Computed values

* Cr4RhIr (F-43m): r2SCAN enthalpy of formation 0.09 eV atom⁻¹